DFT results

When ThPtH [P2_1/m] is calculated with r2SCAN meta-GGA, the field gradient Vzz (Th) is -8.48 ×10²¹ V/m², the field gradient's asymmetry (Th) is 0.31, the quadrupole coupling size (Th) is 638 MHz, the highest NQR line (Th) is 188 MHz, the field gradient Vzz (Pt) is 31.9 ×10²¹ V/m² and the field gradient's asymmetry (Pt) is 0.90.

We ran r2SCAN meta-GGA on Ca2IrGa3 [P6_3/mmc] and found that its field gradient Vzz (Ir) is -6.71 ×10²¹ V/m² and its field gradient's asymmetry (Ir) is 0.00.

We ran r2SCAN meta-GGA on Ti3MoIr [Cmcm] and found that its field gradient Vzz (Ir) is 2.71 ×10²¹ V/m² and its field gradient's asymmetry (Ir) is 0.29.

We ran r2SCAN meta-GGA on LaIrPdSb2 [P4/nmm] and found that its field gradient Vzz (Ir) is -8.96 ×10²¹ V/m² and its field gradient's asymmetry (Ir) is 0.00.